r²SCAN predicts that AtBiO2Pb [I4mm] has an electron effective mass m* of 0.32 m0. r²SCAN gives CrGa2V5 [I4/mmm] an average partial charge on vanadium by Bader partitioning of 0.41 e, an average partial charge on chromium by Bader partitioning of -0.40 e and an average partial charge on gallium by Bader partitioning of -0.84 e. r²SCAN gives O6RbSe2Y [Pnma] an energy above the convex hull of 0.0 meV/atom, a crystal binding energy relative to isolated atoms of 4.63 eV atom⁻¹ and a crystallographic density Dx of 4.04 g cm⁻³. r2SCAN+rVV10 predicts that C6H15Cl2N [P-1] has an a-axis hole mass mh,a of 1.1 m0 and a mh* (2° from b) of 12 m0.